Computed values

* LiBaInCl6 (space group P312), (11-20) surface, 6.6 Å film: r²SCAN+SOC (remark: doubtful: it includes the strain energy of another functional's geometry) surface formation energy 0.18 J m⁻²
* Pd14NbTi (space group Cmmm): HSE06 heat of formation -0.44 eV atom⁻¹
* Sc5PdNi4 (space group P4/mmm): HSE06 computed band-gap energy 0.00 eV
* RbAuSe (space group Cmcm), Hg substituting for Au, 1 in 8: HSE06 lattice constant a 6.897 Å, unit cell dimension b 8.491 Å, c-axis length 7.189 Å, average bond length at the dopant site (2 nearest neighbors) 2.799 Å, relative change in volume per atom 1.563 %
* Ni8Nb (space group I4/mmm), (100) facet, slab thickness = 7.5 Å: PBEsol+DMFT max. long-lived d moment (PM state) 0.653 Bohr magnetons, largest instantaneous d-shell magnetic moment 1.753 Bohr magnetons, quasiparticle mass renormalization 2.130
* iridium sesquisulfide (Ir2S3) (space group Pbcn), lead dopant on an iridium site (Pb_Ir), 1-in-16 replacement: r²SCAN+rVV10 energy of substitution 2.42 eV
* PdPb2Cl6 (space group P21/c), (001) facet, slab thickness = 4.0 Å: PBEsol CBM depth below vacuum 4.86 eV
* AlGa2Pd4Ca (space group R-3m): r²SCAN-L (remark: doubtful) electronic density of states near the Fermi level (within about 0.4 eV) 0.361 states/eV per atom
* IrRhIn2 (space group Fm-3m), (110) surface, 9.1 Å film: HSE06 (remark: doubtful: it includes the strain energy of another functional's geometry) surface formation energy 1.27 J m⁻²
* W4NbZr (space group F-43m), neutral niobium-on-tungsten antisite defect (Nb_W), simulation box of 24 atoms: MS-PBEl electronic density of states near the Fermi level (within about 0.4 eV) 0.524 states/eV per atom
* CdK2SiTe4 (space group I-42m), (100) facet, slab thickness = 8.5 Å: PBEsol VBM depth below vacuum 5.36 eV
* GaIn2Sb3 (space group P3m1), neutral indium-site vacancy (V_In) (site 3 of 4), 36-atom supercell, referenced to the pure elements: r2SCAN (remark: doubtful) E_f 2.54 eV
* Mo3TiS6Se2 (space group Pmm2), neutral sulfur-site vacancy (V_S) (next to 2 Mo and 1 Ti), 24-atom supercell, referenced to the pure elements: LDA (remark: doubtful: it includes the strain energy of another functional's geometry) E_f 2.68 eV
* PdBaAs (space group P-6m2), (11-20) facet, slab thickness = 8.6 Å: HSE06 work function Φ 3.23 eV
* CdCaCs2I6, thin film exposing the (10-10) face, t ≈ 7 Å, outermost I atoms replaced with Br: TASK VBM depth below vacuum 5.73 eV
* AgCuCdSiTe4 (space group I-4), V substituting for Si, 1 in 5: r2SCAN total spin magnetic moment of the cell 1 Bohr magnetons, largest atomic spin magnetic moment 1.718 Bohr magnetons